HSE06 gives K on Ga's site in β-Ga2O3 (space group C2/m) (octahedral Ga site, charge -2) an on-site force constant of K (softest direction) of 7.6 eV/Å², an on-site force constant of K (intermediate direction) of 12.1 eV/Å² and an on-site force constant of K (stiffest direction) of 13.5 eV/Å².